Calculated properties

Crystal  Case  Theory  Remark  Harmonic mean of the directional hole effective masses [mₑ]
Bi5SbTe9  free-standing 2D crystal  DFT (PBEsol)  doubtful  1.093